Calculated properties

α-cristobalite SiO$_2$(101) with a single-silanol density of 4.9 nm⁻², gain peak (mostly the C-C stretch of CH3 bonded to C) in the infrared difference spectrum (after less before, reacting groups only, field normal to the surface, 20 cm-1 line width) of the step O-H* + Hf(NEtMe)4 → O-Hf(NEtMe)3* + HNEtMe, slab model with a cell area of 1.6 nm² by r²SCAN+rVV10 (remark: such values missed their lab check in r2SCAN+rVV10; the product may have lower forms) → ω$_{harm}$ 1039 1/cm